Calculations on 1L-HfS2 on polar 1L-CuBiP2S6 (commensurate √3×√3/1×1 stack, 30° relative rotation, matching strain applied to the polar layer, its dipole moment directed away from HfS2, which faces its copper-free side) with HSE06 on r2SCAN+rVV10 geometries (remark: not checked against measurements) yield a valence band offset (HfS2's edge minus the polar layer's) of -0.242 eV, a valence band edge of HfS2 relative to the vacuum below the polar layer of -6.724 eV, a conduction band offset (HfS2's edge minus the polar layer's) of -1.075 eV and a conduction band edge of HfS2 relative to the vacuum below the polar layer of -4.628 eV.

Calculations on 1L H-WTe2 on polar 1L CuInP2S6 (√3×√3 on 1×1 cells, rotated by 30°, the polar layer strained to fit, the polar layer's dipole away from H-WTe2, which lies on its side without the Cu) with r2SCAN+rVV10 (remark: not checked against measurements) yield a valence band offset (H-WTe2's edge minus the polar layer's) of 1.608 eV, a valence band edge of H-WTe2 relative to the vacuum below the polar layer of -4.447 eV, a conduction band offset (H-WTe2's edge minus the polar layer's) of 0.743 eV and a conduction band edge of H-WTe2 relative to the vacuum below the polar layer of -3.268 eV.

Calculations on monolayer boron phosphide on a polar monolayer of CuInP2Se6 (2×2 on 1×1 cells, the polar layer strained to fit, the polar layer's dipole away from boron phosphide, which lies on its side without the Cu) with HSE06 on r2SCAN+rVV10 geometries (remark: not checked against measurements) yield a valence band offset (boron phosphide's edge minus the polar layer's) of 0.802 eV, a valence band edge of boron phosphide relative to the vacuum below the polar layer of -5.188 eV, a conduction band offset (boron phosphide's edge minus the polar layer's) of 0.167 eV and a conduction band edge of boron phosphide relative to the vacuum below the polar layer of -3.835 eV.

With optB86b-vdW, we obtain for 1L-ZrS2 on polar 1L-CuGaP2Se6 (√3×√3/1×1 supercell, twist angle 30°, polar layer strained to match, its polarization pointing toward ZrS2, which is on its Cu side) (remark: not checked against measurements) a valence band offset (ZrS2's edge minus the polar layer's) of -0.887 eV, a valence band edge of ZrS2 relative to the vacuum below the polar layer of -6.686 eV, a conduction band offset (ZrS2's edge minus the polar layer's) of -0.673 eV and a conduction band edge of ZrS2 relative to the vacuum below the polar layer of -5.563 eV.

Calculations on 1L-HfS2 on polar 1L-CuInP2Se6 (√3×√3/1×1 supercell, twist angle 30°, polar layer strained to match, its polarization pointing toward HfS2, which is on its Cu side) with optB86b-vdW (remark: not checked against measurements; rough, as the gap is nearly or fully closed) yield a valence band offset (HfS2's edge minus the polar layer's) of -1.083 eV, a valence band edge of HfS2 relative to the vacuum below the polar layer of -6.656 eV, a conduction band offset (HfS2's edge minus the polar layer's) of -0.911 eV and a conduction band edge of HfS2 relative to the vacuum below the polar layer of -5.467 eV.

With HSE06 on r2SCAN+rVV10 geometries, we obtain for 1L-HfS2 on polar 1L-CuGaP2Se6 (commensurate √3×√3/1×1 stack, 30° relative rotation, matching strain applied to the polar layer, its dipole moment directed away from HfS2, which faces its copper-free side) (remark: not checked against measurements) a valence band offset (HfS2's edge minus the polar layer's) of -0.691 eV, a valence band edge of HfS2 relative to the vacuum below the polar layer of -6.648 eV, a conduction band offset (HfS2's edge minus the polar layer's) of -0.519 eV and a conduction band edge of HfS2 relative to the vacuum below the polar layer of -4.553 eV.

With rev-vdW-DF2 with spin-orbit coupling, we obtain for H-MoTe2 (one layer) over a polar α-In2Se3-prototype Ga2Te3 monolayer (2×2 on √3×√3 cells, rotated by 30°, the polar layer strained to fit, the polar layer's dipole away from H-MoTe2, which lies on its sixfold side) (remark: not checked against measurements; rough, as the gap is nearly or fully closed) a valence band offset (H-MoTe2's edge minus the polar layer's) of -0.079 eV, a valence band edge of H-MoTe2 relative to the vacuum below the polar layer of -4.402 eV, a conduction band offset (H-MoTe2's edge minus the polar layer's) of 0.990 eV and a conduction band edge of H-MoTe2 relative to the vacuum below the polar layer of -3.371 eV.